Simulation summary

SCAN gives Cu3Au-type Pt<sub>3</sub>In a DOS near E<sub>F</sub> (about ±0.2 eV) of 0.665 states/eV per atom and a Fermi-surface average of v<sub>F</sub> of 4.122 10⁵ m/s.

vdW-DF3-opt2 gives Ti3C2 [P-3m1] (on the lattice of Zr3C2) (remark: doubtful: a control may not isolate what it is meant to, or may not be quite as described) a DOS near E<sub>F</sub> (about ±0.2 eV) of 0.688 states/eV per atom.

optB88-vdW predicts that CaMoB<sub>4</sub> [P6/mmm] has a DOS near E<sub>F</sub> (about ±0.2 eV) of 0.209 states/eV per atom.

BEEF-vdW gives Sr<sub>6</sub>AlFeO<sub>2</sub> [Fm-3m] (-1.5% uniaxial strain along [111], other dimensions held) a DOS near E<sub>F</sub> (about ±0.2 eV) of 0.985 states/eV per atom, a spin polarisation near the Fermi level of -87.57 % and a largest atomic spin magnetic moment of 2.803 μ_B.